First-principles data

| formula | space group | case | method | remark | highest zone-center phonon frequency [cm⁻¹] |
|---|---|---|---|---|---|
| intermetallic TiNbGaAl | No. 47 | ε_biax = +1% in the (100) plane | DFT (r2SCAN) | without LO-TO splitting | 329 |
| AgCuGa₂Te₃S | No. 8 | ε_biax = -1.5% in the (001) plane | DFT-PBEsol | without LO-TO splitting | 314 |
| Ge₆SSeTe₄ | No. 156 | ε_biax = -3% in the (0001) plane | rVV10 | without LO-TO splitting | 234 |
| Fe2PtPd | Cmmm | - | EAM (force field) | without LO-TO splitting | 259 |
| Ga₄PN₂Sb | No. 160 | - | PET-OMAD-S (machine-learned potential) | doubtful: the cells may differ in a second way, such as a distortion that only some of them made, so their differences needn't come from the stated change; without LO-TO splitting | 661 |
| intermetallic BaLiMg₂ | No. 123 | - | DFT-PBEsol | without LO-TO splitting | 202 |
| GaAlB2P4 | Pm | -2.4% biaxial strain in the (100) plane, other dimensions held | hybrid DFT (HSE06) | without LO-TO splitting | 777 |
| ordered Mg₀.₂₅Zn₀.₇₅S | No. 115 | - | DFT-PBEsol | without LO-TO splitting | 398 |
| Zn₆S₃SeTe₂ | No. 156 | - | DFT-PBEsol | without LO-TO splitting | 328 |
| ordered InP₀.₅As₀.₅ | No. 11 | - | DFT (r2SCAN) | without LO-TO splitting | 362 |
| InSeH | No. 2 | fixed AuSeH cell | r2SCAN+rVV10 | without LO-TO splitting | 4089 |
| In₅ScN₆ (indium scandium nitride) | No. 157 | - | DFT (r2SCAN) | without LO-TO splitting | 593 |